Simulation summary

[r2SCAN] YMnFeO4 (C2/m): crystallographic density Dx = 4.93 g/cc, energy relative to competing phases = 29 meV atom⁻¹, E_coh per atom = 5.89 eV per atom
[r2SCAN] B6Hf8Pt3 (Cmmm, #65): crystallographic density Dx = 14.29 g/cc, energy relative to competing phases = 88 meV atom⁻¹, E_coh per atom = 7.10 eV per atom, total density of states (TDOS) at EF = 0.39 per eV per atom
[r²SCAN+U] CrFe3Li4O8 (R-3m, #166): crystallographic density Dx = 4.32 g/cc, energy relative to competing phases = 19 meV atom⁻¹
[r2SCAN] Cs2Sr3Si8 (R-3m): crystallographic density Dx = 2.58 g/cc, energy relative to competing phases = 75 meV atom⁻¹, E_coh per atom = 3.66 eV per atom
[r2SCAN] CoIrSr (Imma, #74): crystallographic density Dx = 10.12 g/cc, energy relative to competing phases = 132 meV atom⁻¹, E_coh per atom = 4.60 eV per atom, total density of states (TDOS) at EF = 0.61 per eV per atom
[r2SCAN] Cr5Ga2Si (I4/mcm, #140): crystallographic density Dx = 6.33 g/cc, E_coh per atom = 3.56 eV per atom, total density of states (TDOS) at EF = 0.634 per eV per atom
[r2SCAN] BeFHO (Ima2, #46): crystallographic density Dx = 1.95 g/cc, energy relative to competing phases = 10 meV atom⁻¹, E_coh per atom = 4.91 eV per atom
[r2SCAN] La2LiMg (Fm-3m, #225): crystallographic density Dx = 4.10 g/cc, energy relative to competing phases = 65 meV atom⁻¹, E_coh per atom = 2.79 eV per atom, total density of states (TDOS) at EF = 1.13 per eV per atom